DFT results

According to r2SCAN, an O atom (neighbours Zn at 2.00 Å (which has 4 O), In at 2.12 Å (4 O), In at 2.16 Å (5 O), In at 2.32 Å (5 O); 3.01 Å from the defect) at an O vacancy (charge +1; the missing O was bonded to 3 In and 1 Zn; nearest metals In at 2.2 Å, In at 2.3 Å, Zn at 2.6 Å, In at 2.6 Å and Ga at 3.3 Å) in amorphous 4:1:1 indium-gallium-zinc oxide (remark: not checked against measurements; a learned potential made the glass; it may ionize in a larger cell; this form is never the stable one in HSE06) has an isotropic ¹⁷O hyperfine constant a_iso of -106 MHz, a smallest-magnitude ¹⁷O A-tensor principal component of -97.0 MHz, an intermediate-magnitude principal value of the ¹⁷O hyperfine tensor of -97.0 MHz and a ¹⁷O hyperfine principal value (largest in magnitude) of -125 MHz.
According to HSE06 on r2SCAN geometries, an O atom (neighbours Zn at 1.96 Å (which has 5 O), In at 2.19 Å (5 O), In at 2.22 Å (6 O), In at 2.41 Å (5 O); 2.69 Å from the defect) at interstitial H (charge 0; as H on metal; nearest metals In at 2.4 Å, Zn at 2.7 Å, Zn at 2.8 Å, Zn at 3.0 Å and In at 3.1 Å) in amorphous 3:1:2 indium-gallium-zinc oxide (remark: a learned potential made the glass; the structure isn't a minimum in HSE06; this form is never the stable one in HSE06) has an isotropic ¹⁷O hyperfine constant a_iso of -6.9 MHz, a smallest-magnitude ¹⁷O A-tensor principal component of 1.7 MHz, an intermediate-magnitude principal value of the ¹⁷O hyperfine tensor of 2.0 MHz and a ¹⁷O hyperfine principal value (largest in magnitude) of -24.5 MHz.
According to r2SCAN, an O atom (neighbours Zn at 1.90 Å (which has 3 O), Zn at 2.04 Å (4 O), Zn at 2.07 Å (4 O), In at 2.25 Å (5 O); 2.16 Å from the defect) at an O vacancy (charge +1; the missing O was bonded to 4 Zn; nearest metals Zn at 1.9 Å, Zn at 1.9 Å, Zn at 2.0 Å, Zn at 2.1 Å and Zn at 3.5 Å) in amorphous oxide of In and Zn in the atomic ratio 1:5 (remark: not checked against measurements; a learned potential made the glass; it may ionize in a larger cell; this form is never the stable one in HSE06) has an isotropic ¹⁷O hyperfine constant a_iso of -43.2 MHz, a smallest-magnitude ¹⁷O A-tensor principal component of -36.2 MHz, an intermediate-magnitude principal value of the ¹⁷O hyperfine tensor of -36.5 MHz and a ¹⁷O hyperfine principal value (largest in magnitude) of -56.8 MHz.
According to r2SCAN, an O atom (neighbours Ga at 1.81 Å (which has 3 O), In at 2.15 Å (6 O), In at 2.23 Å (5 O); 2.15 Å from the defect) at an O vacancy (charge +1; the missing O was bonded to 2 In, 1 Ga and 1 Zn; nearest metals Ga at 1.5 Å, Zn at 2.0 Å, In at 2.1 Å, In at 2.6 Å and Zn at 3.3 Å) in amorphous InGaZnO4 (cooled at 3 K/ps) (remark: not checked against measurements; a learned potential made the glass; this form is never the stable one in HSE06) has an isotropic ¹⁷O hyperfine constant a_iso of -57.0 MHz, a smallest-magnitude ¹⁷O A-tensor principal component of -35.0 MHz, an intermediate-magnitude principal value of the ¹⁷O hyperfine tensor of -36.0 MHz and a ¹⁷O hyperfine principal value (largest in magnitude) of -101 MHz.